DFT results

formula; symmetry; method; effective mass of electrons [m0]
Ba2Ca2SbBiS; No. 107; DFT (PBEsol); 0.16